DFT results

Q: What does DFT-r2SCAN give for type-VII clathrate SrB3C3?
A: The Fermi-level density of states projected onto boron p orbitals is 0.046 per eV per atom of any kind.

Q: What does DFT-r2SCAN give for LaRu2B2 [Fddd]?
A: The Fermi-level density of states projected onto boron p orbitals is 0.072 per eV per atom of any kind.

Task: estimate the DFT-r2SCAN result for Ti2ReB2 [P4/mbm].
Answer: Fermi-level density of states projected onto boron p orbitals 0.034 per eV per atom of any kind

Q: What does DFT-r2SCAN give for Y2Ru2BeB3 [Pc, #7]?
A: The Fermi-level density of states projected onto boron p orbitals is 0.129 per eV per atom of any kind.

Q: What does DFT-r2SCAN give for AlB2-type YB2 [P6/mmm]?
A: The Fermi-level density of states projected onto boron p orbitals is 0.095 per eV per atom of any kind.

Task: estimate the DFT-r2SCAN result for Re7B3 [P6_3mc, #186].
Answer: Fermi-level density of states projected onto boron p orbitals 0.013 per eV per atom of any kind